Q: What does DFT-LDA give for ReWMoNbSe$_{8}$ in No. 25?
A: The DOS within ~0.4 eV of E$_{F}$ is 0.416 states/eV per atom.

Task: estimate the hybrid DFT (HSE06) result for Sc$_{8}$AsP$_{3}$S$_{4}$ in No. 166.
Answer: DOS within ~0.4 eV of E$_{F}$ 0.299 states/eV per atom

Q: What does PBEsol+D3(BJ) give for P in No. 205 (pressure: 6 GPa) (remark: doubtful)?
A: The DOS within ~0.4 eV of E$_{F}$ is 0.323 states/eV per atom.

Task: estimate the DFT (r2SCAN) result for NbAl$_{2}$Co intermetallic in No. 139 (FM state).
Answer: DOS within ~0.4 eV of E$_{F}$ 0.629 states/eV per atom, electron spin polarization in an energy window around E$_{F}$ -31.78 % and largest single-site spin moment (m$_{max}$) 2.060 Bohr magnetons

Task: estimate the DFT (r2SCAN) result for TiW3Co8 in P-4m2.
Answer: DOS within ~0.4 eV of E$_{F}$ 1.069 states/eV per atom, electron spin polarization in an energy window around E$_{F}$ -18.59 % and largest single-site spin moment (m$_{max}$) 1.797 Bohr magnetons

Task: estimate the DFT (PBEsol) result for Au$_{2}$In intermetallic in No. 62 (keeping the Pd$_{2}$In lattice).
Answer: DOS within ~0.4 eV of E$_{F}$ 0.254 states/eV per atom

Q: What does r2SCAN+SOC give for the hafnium tantalum titanium silicide Hf$_{3}$Ta$_{4}$TiSi$_{4}$ in No. 38?
A: The DOS within ~0.4 eV of E$_{F}$ is 0.507 states/eV per atom.

Q: What does DFT (PBEsol) give for Ca$_{2}$LaIn$_{9}$ intermetallic in No. 123?
A: The DOS within ~0.4 eV of E$_{F}$ is 0.496 states/eV per atom.

Q: What does DFT (r2SCAN) give for MnNi2 in P21/m (+1.5% uniaxial strain along [100]) (remark: doubtful: the cells may be in different spin or electronic states, so their differences needn't come from the stated change)?
A: The DOS within ~0.4 eV of E$_{F}$ is 1.024 states/eV per atom, the electron spin polarization in an energy window around E$_{F}$ is -13.87 % and the largest single-site spin moment (m$_{max}$) is 3.666 Bohr magnetons.

Q: What does DFT (PBEsol) give for Nb$_{6}$Ti$_{7}$ intermetallic in No. 166 (keeping the Nb$_{6}$Mn$_{7}$ lattice)?
A: The DOS within ~0.4 eV of E$_{F}$ is 0.948 states/eV per atom.

Task: estimate the DFT (r2SCAN) result for Co$_{6}$Sn$_{5}$Al intermetallic in No. 65 (under biaxial strain of +3.6% in the (010) plane).
Answer: DOS within ~0.4 eV of E$_{F}$ 0.255 states/eV per atom, electron spin polarization in an energy window around E$_{F}$ 18.23 %, largest single-site spin moment (m$_{max}$) 1.051 Bohr magnetons, elastic strain energy 16.65 meV per atom and ⟨σ$_{∥}$⟩ (tension positive) 4.671 GPa

Q: What does DFT (PBEsol) give for the barium niobium tin oxide Ba$_{3}$Nb$_{2}$SnO$_{9}$ in No. 164 (under biaxial strain of -2% in the (10-10) plane)?
A: The DOS within ~0.4 eV of E$_{F}$ is 0.272 states/eV per atom, the elastic strain energy is 11.30 meV per atom and the ⟨σ$_{∥}$⟩ (tension positive) is -6.489 GPa.

Q: What does DFT (PBEsol) give for Ni3Pt5Si4 in I-42m (I-42m order with 58% unlike pairs)?
A: The DOS within ~0.4 eV of E$_{F}$ is 0.423 states/eV per atom and the total energy with respect to the I-42m configuration with 75% unlike-atom pairs is 23.19 meV per atom.

Task: estimate the DFT (r2SCAN) result for ScRhCoSi2 in C2 (+0.5% uniaxial strain along [100]).
Answer: DOS within ~0.4 eV of E$_{F}$ 0.469 states/eV per atom, elastic strain energy 0.324 meV per atom and uniaxial stress (tension positive) 1.373 GPa

Task: estimate the DFT (PBEsol) result for AlMo intermetallic in No. 166.
Answer: DOS within ~0.4 eV of E$_{F}$ 0.673 states/eV per atom and energy difference ΔE with respect to the C2/m phase 136.5 meV per atom

Q: What does r2SCAN+SOC give for Ru$_{6}$Ag$_{6}$CuNi$_{3}$ intermetallic in No. 42 (under +6.75% shear between [001] and [100])?
A: The DOS within ~0.4 eV of E$_{F}$ is 0.978 states/eV per atom.

Q: What does DFT-LDA give for the niobium vanadium oxide Nb$_{3}$VO$_{8}$ in No. 47?
A: The DOS within ~0.4 eV of E$_{F}$ is 0.534 states/eV per atom, the electron spin polarization in an energy window around E$_{F}$ is 39.36 % and the largest single-site spin moment (m$_{max}$) is 1.812 Bohr magnetons.

Q: What does DFT (PBEsol) give for Cu$_{2}$Ca$_{3}$O$_{4}$Cl$_{2}$ in No. 139?
A: The DOS within ~0.4 eV of E$_{F}$ is 0.147 states/eV per atom.

Task: estimate the WC result for MnFePdNi9 in P4mm.
Answer: DOS within ~0.4 eV of E$_{F}$ 1.138 states/eV per atom, electron spin polarization in an energy window around E$_{F}$ -34.95 % and largest single-site spin moment (m$_{max}$) 3.231 Bohr magnetons

Q: What does vdW-DF-cx give for Cd$_{4}$Sn$_{3}$S$_{3}$Se$_{4}$ in No. 160 (keeping the Sn$_{3}$Ge$_{4}$S$_{3}$Se$_{4}$ lattice)?
A: The DOS within ~0.4 eV of E$_{F}$ is 0.090 states/eV per atom.

Q: What does TM give for TaPt4S7Se3 in P3m1 (+2.25% shear strain between [1-100] and [0001])?
A: The DOS within ~0.4 eV of E$_{F}$ is 0.202 states/eV per atom.

Q: What does DFT (r2SCAN) give for the lanthanum yttrium oxide LaY$_{2}$O$_{4}$ in No. 63 (keeping the LaSc$_{2}$O$_{4}$ lattice)?
A: The DOS within ~0.4 eV of E$_{F}$ is 0.180 states/eV per atom, the Hill-averaged shear modulus G$_{H}$ is 86.03 GPa, the polycrystalline Young's modulus (Hill) is 233.7 GPa, the ν (Hill average) is 0.358, the speed of sound (longitudinal, polycrystalline) is 7.407 km/s and the transverse sound velocity v$_{t}$ of the polycrystalline aggregate is 3.482 km/s.

Q: What does DFT (r2SCAN) give for Ga$_{2}$Nb$_{4}$BC in No. 149?
A: The DOS within ~0.4 eV of E$_{F}$ is 0.358 states/eV per atom and the E − E(P-31m ordering) is -0.327 meV per atom.

Q: What does LAK give for Al$_{2}$InN$_{2}$As in No. 156?
A: The DOS within ~0.4 eV of E$_{F}$ is 0.158 states/eV per atom.

Task: estimate the LAK result for TaNbWMo intermetallic in No. 44.
Answer: DOS within ~0.4 eV of E$_{F}$ 0.741 states/eV per atom

Task: estimate the DFT (r2SCAN) result for the zirconium nickel silicide ZrNiSi in No. 62 (remark: doubtful: the average over energy may be far from the value at the Fermi level itself, and can even change the other way).
Answer: DOS within ~0.4 eV of E$_{F}$ 0.427 states/eV per atom

Q: What does DFT (PBEsol) give for Ta$_{4}$V$_{2}$C$_{3}$N$_{3}$ in No. 156 (keeping the V$_{2}$W$_{4}$C$_{3}$N$_{3}$ lattice)?
A: The DOS within ~0.4 eV of E$_{F}$ is 0.542 states/eV per atom, the Hill-averaged shear modulus G$_{H}$ is 219.0 GPa, the polycrystalline Young's modulus (Hill) is 556.2 GPa, the C$_{11}$ is 688.0 GPa, the C$_{12}$ is 280.4 GPa and the C$_{13}$ is 195.0 GPa.

Task: estimate the DFT (PBEsol) result for the tungsten platinum germanide WPtGe in No. 62 (keeping the TiPtGe lattice).
Answer: DOS within ~0.4 eV of E$_{F}$ 0.590 states/eV per atom

Task: estimate the rVV10 result for Ga$_{5}$B$_{3}$N$_{7}$P in No. 156.
Answer: DOS within ~0.4 eV of E$_{F}$ 0.123 states/eV per atom

Task: estimate the TM result for Mo$_{3}$VSSe$_{7}$ in No. 6.
Answer: DOS within ~0.4 eV of E$_{F}$ 0.313 states/eV per atom

Task: estimate the r2SCAN+rVV10 result for Ta$_{12}$Cu$_{3}$Ni intermetallic in No. 139.
Answer: DOS within ~0.4 eV of E$_{F}$ 0.819 states/eV per atom

Q: What does DFT (PBEsol) give for TaPt$_{6}$Pb intermetallic in No. 38 (under biaxial strain of -0.5% in the (100) plane)?
A: The DOS within ~0.4 eV of E$_{F}$ is 0.524 states/eV per atom, the elastic strain energy is 0.677 meV per atom and the ⟨σ$_{∥}$⟩ (tension positive) is -1.336 GPa.